Simulation summary

formula & symmetry & case & theory & remark & result \\
\hline
ordered In$_{0.25}$Al$_{0.75}$P & P-43m, no. 215 & substitutional Er on the In site, alloy with ordered site occupancies, growth conditions best suited to forming the defect, μ_Er − μ_Er(elemental) = -2.9 eV, μ_In − μ_In(elemental) = 0 eV & r²SCAN with HSE06 band edges & the defect may not keep this charge in a larger cell; the guest's 4f shell is frozen; not checked against measurements & formation energy with Fermi level at valence band top (charge +1) 2.40 eV; formation energy with Fermi level at valence band top (charge -1) 4.81 eV \\
3R-MoS2 & - & Li_Mo, optimal growth conditions for doping, Li at -2.27 eV and Mo at -2.97 eV on a chemical-potential scale where the pure elements are 0 & r²SCAN+rVV10 with HSE06 band edges & not checked against measurements & formation energy with Fermi level at valence band top (charge +1) 4.05 eV; formation energy with Fermi level at valence band top (charge 0) 3.90 eV; formation energy with Fermi level at valence band top (charge -1) 4.16 eV; formation energy with Fermi level at valence band top (charge -2) 5.04 eV; formation energy with Fermi level in mid gap 3.45 eV \\
cubic CdTe & - & Si_i, optimal growth conditions for doping, Si at 0 eV on a chemical-potential scale where the pure element is 0 & r²SCAN+rVV10 with HSE06 band edges & a lower state may be missing; the guest may have taken a host atom's site; an unsure finite-size correction; not checked against measurements & formation energy with Fermi level at valence band top (charge +4) 1.16 eV \\
paratellurite (TeO2) & - & Ir_Te, Δμ_i = 0 for all elements, relative to the elemental phases & HSE06 & an unsure finite-size correction; a hybrid suits this metal reservoir poorly; not checked against measurements & formation energy with Fermi level at valence band top (charge -5) 17.12 eV \\